Simulation summary

crystal	case	method	remark	lowest segregation energy E<sub>seg</sub>,min with respect to the most stable solute site in bulk Ru (negative if bound) [eV]
Ag at the Σ7 (21-30)[0001] STGB in hcp Ru	1.64 solute atoms per nm²	r2SCAN	this method missed its lab check	-1.53